Calculated properties

Zr3InB [Pm-3m] by r²SCAN → formation energy -0.51 eV/atom
Zr2MnB4 [Immm] by HSE (remark: doubtful) → formation energy -0.49 eV/atom
CsNaCl2 [P4/nmm] by r²SCAN → formation energy -2.14 eV/atom
ordered AlP0.6As0.4 [R3m] by DFT-LDA → formation energy -0.57 eV/atom
Au2SnSb2 [R-3m] by rSCAN (remark: doubtful: it includes the strain energy of another functional's geometry) → formation energy -0.03 eV/atom
LiLaS2 [P-3m1] by HSE → formation energy -1.91 eV/atom
CdSn3Se4 [P4/mmm] by BEEF-vdW → formation energy -0.45 eV/atom
In5SnSb3Te [P1] by BEEF-vdW → formation energy -0.12 eV/atom